First-principles data

Crystal	Symmetry	System	Method	Remark	Result
Ga5InAs3Sb3	Cm, monoclinic	[100], [010] shear strain component = +2.25%	SevenNet-0 (machine-learned potential)	-	energy relative to the unstrained cell 0.739 meV/atom; shear stress 0.379 GPa
AgW3	P2/m, monoclinic	(001) plane strained biaxially by +1%	MACE-MPA-0 (machine-learned potential)	-	energy relative to the unstrained cell 3.490 meV/atom; mean in-plane stress, positive in tension 3.396 GPa
BaCdBiF	P4/nmm	+1% uniaxial strain along [001]	PET-MAD-S 1.6 (machine-learned potential)	-	energy relative to the unstrained cell 0.185 meV/atom; uniaxial stress, positive in tension 0.226 GPa
Al2Ru	I4/mmm, tetragonal	(001) plane strained biaxially by +1%	DFT (PBE)	-	energy relative to the unstrained cell 2.652 meV/atom; mean in-plane stress, positive in tension 3.051 GPa
MnBr2	-	two-dimensional (2D) nanosheet, in-plane strain: +1.5%, biaxial	MACE-MPA-0 (machine-learned potential)	-	energy relative to the unstrained cell 2.688 meV/atom; mean in-plane stress, positive in tension 0.631 N/m
ordered Sn0.5Ge0.5O2	P2_1/c, monoclinic	(001) plane strained biaxially by -0.5%	rigid-ion Morse (force field)	-	energy relative to the unstrained cell 0.790 meV/atom; mean in-plane stress, positive in tension -2.403 GPa
GaN	-	(11-20) plane strained biaxially by +3%	DFT (PBE)	-	energy relative to the unstrained cell 21.54 meV/atom; mean in-plane stress, positive in tension 10.41 GPa
ordered SnS0.25Se0.375Te0.375	Pmm2, orthorhombic	(010) plane strained biaxially by -2%	DFT (PBE)	-	energy relative to the unstrained cell 5.193 meV/atom; mean in-plane stress, positive in tension -1.447 GPa
NbTaO5	Pm, monoclinic	+2.4% equibiaxial strain in (001), other strain components zero	PET-OMAD-S (machine-learned potential)	-	energy relative to the unstrained cell 24.72 meV/atom; mean in-plane stress, positive in tension 11.40 GPa
BiInAu3	P2/m, monoclinic	(001) plane strained biaxially by -2%	SevenNet-l3i5 (machine-learned potential)	-	energy relative to the unstrained cell 1.257 meV/atom; mean in-plane stress, positive in tension -0.280 GPa
Ti2LaKO6	Amm2, orthorhombic	under uniaxial strain of -1% in the [001] direction	DFT (PBE)	-	energy relative to the unstrained cell 0.750 meV/atom; uniaxial stress, positive in tension -1.759 GPa
Sc4YN5	R-3m, rhombohedral	under uniaxial strain of +1% in the [0001] direction	DFT (PBEsol)	-	energy relative to the unstrained cell 1.311 meV/atom; uniaxial stress, positive in tension 3.764 GPa
Ti2Ru3RhAl2	P4/mmm	-2% biaxial strain in the (001) plane	PET-OMAD-S (machine-learned potential)	-	energy relative to the unstrained cell 13.74 meV/atom; mean in-plane stress, positive in tension -8.073 GPa
Nb2MgO6	P4_2/mnm, tetragonal	(001) plane strained biaxially by -1%	MACE-MPA-0 (machine-learned potential)	-	energy relative to the unstrained cell 2.097 meV/atom; mean in-plane stress, positive in tension -2.847 GPa
As2S3	-	two-dimensional (2D) nanosheet, uniaxial strain εyy = -2%, y in-plane and ⊥ shortest lattice vector	PET-MAD-S 1.6 (machine-learned potential)	doubtful: it relaxed to a cell whose proportions differ from the given one's by over 8%	energy relative to the unstrained cell 0.747 meV/atom; uniaxial stress, positive in tension -0.234 N/m
SnPtS2Se2	-	sheet, +0.8% biaxial strain in its plane	PET-OMAD-S (machine-learned potential)	-	energy relative to the unstrained cell 1.320 meV/atom; mean in-plane stress, positive in tension 0.675 N/m